Oxygen-site phosphorus (P_O) in monoclinic Ga2O3 (at the O site with 3 Ga neighbors (average distance 1.87 Å), spin moment 1 μB in the +2 charge state and 0 μB in the +1 charge state, with the +2 charge state in a metastable structure) was studied in HSE06 (remark: one charge is never the lowest (negative U); the host also self-traps holes; from an extrapolated curve; such barriers missed their lab check, and real ones can be far lower), where its classical hole trapping barrier from configuration-coordinate potential energy curves, defect charge +1 before capture equals 0.00 eV. cubic (zinc blende) GaN with 18.8 cation% substitutional Mg and compensating N vacancies (6.25% of N sites) (σ = 0, single SQS configuration, Ga39Mg9N45) was studied in r2SCAN+rVV10 (remark: not checked against measurements), where its lattice parameter a equals 4.556 angstrom. gaseous SiMe2(OiPr) (name: isopropoxodimethylsilicon) was studied in G0W0@ωB97X-D3(BJ)//ωB97X-D3(BJ) (remark: not checked against measurements), where its negative of the energy of occupied level 7 relative to vacuum, counted from the highest, degenerate levels grouped equals 13.0 eV, its negative of the energy of occupied level 8 relative to vacuum, counted from the highest, degenerate levels grouped equals 13.3 eV, its negative of the energy of occupied level 9 relative to vacuum, counted from the highest, degenerate levels grouped equals 13.9 eV, its negative of the energy of occupied level 10 relative to vacuum, counted from the highest, degenerate levels grouped equals 14.3 eV, its negative of the energy of occupied level 11 relative to vacuum, counted from the highest, degenerate levels grouped equals 14.5 eV and its negative of the energy of occupied level 12 relative to vacuum, counted from the highest, degenerate levels grouped equals 14.9 eV. The etch step PF3(g) → F (on 1 Ga) + PF2 (on 1 Ga and 1 N), with the surface's Ga-N formed, and Ga-N parted (PF3 breaking its P-F bond) on (10-10) face of GaN with no preadsorbed species (0.99 nm² supercell) was studied in rev-vdW-DF2//r2SCAN+rVV10 (remark: not checked against measurements; the path starts from an adduct; the saddle covers only a later part of the step), where its activation barrier relative to the adsorbed reactants equals 0.04 eV, its transition-state energy minus the sum of the isolated reactant energies equals -0.45 eV and its overall activation energy (maximum energy increase from any state to any subsequent state) equals 0.04 eV. Within r2SCAN+rVV10, one NH3 molecule in Si44O66 model of amorphous SiOₓ with x = 1.5 (min.-energy site, 1 cell, d(center–nearest atom) = 2.45 Å in pristine glass, min. contact d(N···Si) = 2.10 Å) (remark: not checked against measurements; the glass is a bond-switching model) is found to have an E_sol (vs. free gas, < 0 if bound) of -0.69 eV and a zero-point energy correction to the solution energy of 0.13 eV. Within rev-vdW-DF2, the band of the S-H stretch of weakly hydrogen-bonded SH bonded to Zn (one mode per cell) on cubic (zinc-blende) ZnS(110) with H2S adsorbed two-thirds molecularly and one-third dissociatively as SH and H, at one molecule per surface Zn site (1.2 nm² supercell) is found to have a harmonic vibrational frequency of 2462 cm^-1. Within LAK on r2SCAN geometries, diamond (Fd-3m structure) in which antimony substitutes for 3.12% of the carbon atoms (5.5×10²¹ impurities per cubic centimeter) (periodically doped with neutral impurities, r2SCAN cell parameters from before doping, excluding SOC) (remark: the same calculation in HSE06 missed its lab check; the Fermi level is uncertain) is found to have a Fermi level relative to the valence band maximum of 4.676 eV. Within r2SCAN+rVV10, rock-salt-structured BaO with Ba-site Ca substitution (2 in 16 f.u.) (one quasi-random cell, stress-free, space group Fmmm, pseudocubic axes a ≤ b ≤ c) (remark: not checked against measurements; its symmetry isn't settled) is found to have a lattice parameter a of 5.436 angstrom, a cell parameter along the b axis of 5.438 angstrom, a c-axis length of 5.438 angstrom, a cell volume per formula unit of 40.19 Å^3 and a max. cell-angle deviation from 90° of 0.3 °.